Simulation summary

With r2SCAN on r2SCAN+rVV10 geometries, we obtain for adsorbed atomic O on hydroxylated anatase TiO2(001) surface (4.7 terminal OH/nm²) (at a coverage of 0.78/nm²) (remark: the real surface's full reconstruction is left out; a bond of the surface opens) a shift of the vacuum level by the adsorbate (relative to the adsorbate-free surface) of 0.04 eV.
Calculations on reacted C2H2 (inserted into a surface Si-Si bond) on Si(100)-(2×1), with one OH and one H on each dimer, and every OH on the same side of the row (coverage 0.85 per nm²) with r2SCAN on r2SCAN+rVV10 geometries (remark: the surface is metastable, as it has a lower form; other products may be lower) yield a shift of the vacuum level by the adsorbate (relative to the adsorbate-free surface) of -0.18 eV.